Within LDA, CuNiMg$_2$ (space group Fm$\bar{3}$m) is found to have a formation energy of -0.10 eV/atom.

Within HSE06+D3(BJ), SbOCl$_2$Br (space group C2/m) is found to have a calculated band gap of 2.21 eV.